* trigonal HfMoN₂ (space group P3̄m1, no. 164): LDA lowest ω_opt(Γ) (< 0 if imaginary) 160.8 cm⁻¹
* hexagonal AlSn (space group P6̄m2, no. 187), -4.5% [0001] uniaxial strain: PBE lowest ω_opt(Γ) (< 0 if imaginary) 114.6 cm⁻¹
* RuCuAl4 (space group Cmmm): SevenNet-l3i5 (machine-learned potential) lowest ω_opt(Γ) (< 0 if imaginary) -83.33 cm⁻¹
* rhombohedral Ag₃Cu₃Al₂ (space group R3̄m, no. 166): EAM (force field) lowest ω_opt(Γ) (< 0 if imaginary) 55.32 cm⁻¹
* monoclinic MnFe₂CoPt₂ (space group P2/m, no. 10): PET-OMat-S (machine-learned potential) lowest ω_opt(Γ) (< 0 if imaginary) 42.25 cm⁻¹
* 2H-SnS2 (space group P-3m1), +3% shear strain between [11-20] and [1-100]: PBE+D3(BJ) lowest ω_opt(Γ) (< 0 if imaginary) 191.6 cm⁻¹
* tetragonal Li₄Zr₂SiGeO₁₀ (space group P4̄m2, no. 115): rigid-ion Morse (force field) lowest ω_opt(Γ) (< 0 if imaginary) -96.77 cm⁻¹
* trigonal Zn₄S₂SeTe (space group P3m1, no. 156): MACE-MPA-0 (machine-learned potential) lowest ω_opt(Γ) (< 0 if imaginary) 36.63 cm⁻¹